First-principles data

Fe4Pt3 (#146) by PET-OMat-S (machine-learned potential) → volume 14 Å³ per atom
Pb3Sn2CdTe6 (C2/m), at 1 GPa by SOGGA11 → volume 31 Å³ per atom
double perovskite MoZnBa2O6 by DFT-LDA → volume 13 Å³ per atom
Pd3Ni3Ta2Mg4 (#123) by r2SCAN meta-GGA → volume 15 Å³ per atom